- ZnMnBa₂O₂SeS (space group P3m1, no. 156): r²SCAN E_form -2.1 eV per atom
- MgSnBi2 (space group P4/mmm): r²SCAN E_form 0.1 eV per atom
- IrZnBr₆ (space group P3, no. 143): SG4 (remark: doubtful: it includes the strain energy of another functional's geometry) E_form -0.4 eV per atom
- MgH₁₂TeO₉ (space group R3, no. 146): r²SCAN E_form -1.3 eV per atom
- rhombohedral boron monosulfide: BEEF-vdW E_form -0.4 eV per atom
- SnHg₅Se₄Te₂ (space group Pmm2, no. 25): rMS-RPBEl (remark: doubtful: it includes the strain energy of another functional's geometry) E_form 0.1 eV per atom
- KCs₂HS₂O₈ (space group C2/m, no. 12): MACE-MPA-0 (machine-learned potential) E_form -1.9 eV per atom
- HfNi6Ge6 (space group P6/mmm): HSE06 (remark: doubtful: it includes the strain energy of another functional's geometry) E_form -0.4 eV per atom
- Al4BNP4 (space group R3m): r²SCAN E_form -0.6 eV per atom
- InAl₃Ti₂N₆ (space group P1, no. 1): PBEsol E_form -1.1 eV per atom
- NbZr₂HfS₈ (space group C222, no. 21): LDA (remark: doubtful: it includes the strain energy of another functional's geometry) E_form -1.4 eV per atom
- BiHfMg (space group P4/nmm, no. 129): LDA (remark: doubtful: it includes the strain energy of another functional's geometry) E_form -0.3 eV per atom
- In3BN2P2 (space group P3m1): vdW-DF2 E_form 0.1 eV per atom
- Hg4Ag (space group I4/m): r²SCAN E_form 0.1 eV per atom
- Cd₄Pd₂Y₃ (space group C2/m, no. 12): PBEsol E_form -0.5 eV per atom
- InCuPd₄ (space group C2/m, no. 12): PET-OMAD-S (machine-learned potential) E_form -0.3 eV per atom
- Mo₂ZrSe₄Te₂ (space group P3m1, no. 156): r2SCAN+rVV10 E_form -0.6 eV per atom
- Zn₄SrSb₄ (space group I4/m, no. 87): GAM (remark: doubtful: it includes the strain energy of another functional's geometry) E_form 0.1 eV per atom
- Sn₃RuY₃Ge₂ (space group P6̄2m, no. 189): PBEsol E_form -0.7 eV per atom
- ZnMg₂O₃ (space group P2₁/m, no. 11): rev-vdW-DF2 (remark: doubtful: it relaxed to a cell whose proportions differ from the given one's by over 8%) E_form -2.4 eV per atom
- Li₂Ba₂STeF₂ (space group P4mm, no. 99): PBEsol E_form -2.4 eV per atom
- Sn₃WS₇Te (space group Pm, no. 6): HSE06 (remark: doubtful: it includes the strain energy of another functional's geometry) E_form -0.3 eV per atom
- AlKTe₂ (space group P4₂/m, no. 84): SCAN+rVV10 E_form -0.8 eV per atom
- CuRh₄Sr₂Sb₃ (space group P4̄m2, no. 115): SG4 E_form -0.6 eV per atom